Calculated properties

GdPt2In, (10-10)-oriented film, around 8 angstroms thick, outermost gadolinium swapped out for lanthanum by DFT-HSE06 => computed electronic band gap 0.0 eV
TaTiMoAl8Ni (P3m1) by PBEsol+DMFT => computed electronic band gap 0.0 eV
La2FePdO6 (R-3), (11-20) surface, 8.5 Å film by DFT-HSE06 (remark: not the ground state) => computed electronic band gap 0.8 eV
BaCu2Al (R-3m), (10-10) slab, 3.7 Å thick by DFT (LDA) => computed electronic band gap 0.0 eV